[DFT-r2SCAN] CuHgO2 (I41/a): density = 9.53 g/cm³, energy above competing phases = 40 meV/atom, cohesive energy = 3.05 eV/atom
[r2SCAN+rVV10] PrMgPb7 (No. 216): density = 9.83 g/cm³, energy above competing phases = 197 meV/atom, states at Fermi level = 0.54 per eV per atom
[DFT-r2SCAN] RbBaCl3 (R-3): density = 2.76 g/cm³, energy above competing phases = 60 meV/atom, cohesive energy = 3.94 eV/atom
[DFT-r2SCAN] NaMn2SbSe (No. 109): density = 4.42 g/cm³, energy above competing phases = 21 meV/atom, cohesive energy = 3.20 eV/atom
[rev-vdW-DF2] Ta2TeSe2S (No. 156): density = 8.30 g/cm³, states at Fermi level = 1.059 per eV per atom
[DFT-r2SCAN] Li3Ti2O5 (C2/m): density = 3.70 g/cm³, energy above competing phases = 1 meV/atom, cohesive energy = 5.70 eV/atom
[DFT-r2SCAN] Sr2CuO2F2 (No. 139): density = 5.11 g/cm³, energy above competing phases = 22 meV/atom, cohesive energy = 5.04 eV/atom
[DFT-r2SCAN] MnCo7 (No. 166): density = 8.75 g/cm³, cohesive energy = 4.50 eV/atom, states at Fermi level = 0.82 per eV per atom
[DFT-r2SCAN] SiB2P2 (No. 1), spin polarization neglected: density = 2.84 g/cm³, cohesive energy = 5.05 eV/atom
[DFT-r2SCAN] MnNiRuSi (No. 216): density = 8.21 g/cm³, cohesive energy = 5.18 eV/atom, states at Fermi level = 0.307 per eV per atom
[r2SCAN+U] RbCoO2 (No. 33): density = 4.43 g/cm³; vs experimental value: RbCoO2 (orthorhombic, Pbca): density 4.46 g/cm³ (powder, directly measured, not X-ray density)
[r2SCAN+rVV10] Ti3Ta6C7Br2 (No. 156): density = 10.52 g/cm³, energy above competing phases = 32 meV/atom, cohesive energy = 7.68 eV/atom, states at Fermi level = 0.27 per eV per atom